crystal & symmetry & theory & net magnetic moment μ [μ_B/atom] \\
\hline
monoclinic indium(III) borate (InBO$_3$) & No. 5 & r²SCAN & 0.0 \\
CsCl-type GaRu & - & r²SCAN & 0.0 \\